DFT results

formula & system & functional & remark & core-level Hf 4f7/2 binding energy (from the vacuum level of the adsorbate-free surface, calibrated to one measured line) [eV] \\
\hline
bare, unpassivated (001) surface of the monoclinic polymorph of HfO2 & surface Hf atom (bonded to 5 O, and to F of the adsorbate; 0.8 Å below the adsorbate-free surface's top heavy atom) beside intact adsorbed XeF2, coverage 0.95 per nm² & r2SCAN ΔSCF on r2SCAN+rVV10 geometries & its lab check passed, but had no case like this; the surface is metastable, as it has a lower form; its calibration, in a metal, may not carry over; at best metastable, as a reacted form is lower; less sure for a transition metal in a compound & 22.28 \\